Simulation summary

α-cristobalite SiO2(101) with 4.9 single silanols per nm², C atom (in a molecule with no bond to the surface; bonded to 2 H and 2 C) of intact adsorbed EtCOOH, coverage 0.61 per nm² by r2SCAN+rVV10 → shortest bond length C-H 1.09 Å, longest bond length C-H 1.10 Å, shortest bond length C-C 1.50 Å, longest bond length C-C 1.52 Å, height above the adsorbate-free surface's top heavy atom 2.0 Å